Simulation summary

* orthorhombic Sr2Zn4Ga3Ge [C222, No. 21], neutral Zn vacancy (V_Zn) (site 2 of 3), supercell of 30 atoms: mBEEF mean density of states in a window of roughly ±0.4 eV centred on EF 0.385 states/eV per atom
* monoclinic ordered Ga0.375Al0.625As0.75Sb0.25 [Cm, No. 8], Sn atom occupying a Sb lattice site (Sn_Sb) (next to 3 Al and 1 Ga), 1/6 substitution: HSE (remark: doubtful: it includes the strain energy of another functional's geometry) substitution energy 1.22 eV
* monoclinic Ba6NO3F2 [C2/m, No. 12], K atom occupying a Ba lattice site (K_Ba) (site 2 of 2), 1/18 substitution: r²SCAN mean density of states in a window of roughly ±0.4 eV centred on EF 0.161 states/eV per atom
* orthorhombic Ba2CdP2 [Cmc2_1, No. 36]: PET-OMAD-S (machine-learned potential) formation energy from the elements -0.89 eV atom⁻¹